{"formula": "CaGdPt2", "sg": "P4/mmm", "xc": "r2SCAN", "NN Gd–Pt separation [Å]": 2.97, "NN Ca–Pt separation [Å]": 3.10}